6H-perovskite Ba3LaRu2O9, S_O center (6-fold site), site fraction 1/18 by PBEsol (remark: doubtful: the moment doesn't fit the electron count, so bands are partly filled on this k-mesh) → computed gap between filled and empty levels 0.000 eV
trigonal TiMo3Se4Te4 in #156, neutral Te_Se center (site 4 of 4), 36 atoms per supercell by SOGGA → computed gap between filled and empty levels 0.000 eV
orthorhombic Si6CGe5 in #21, neutral Ge_i center, 24 atoms per supercell by LDA → computed gap between filled and empty levels 0.000 eV
trigonal GeSb4Te7, Cu_Sb center (site 1 of 2), 25% Cu substitution by HSE06 → computed gap between filled and empty levels 0.000 eV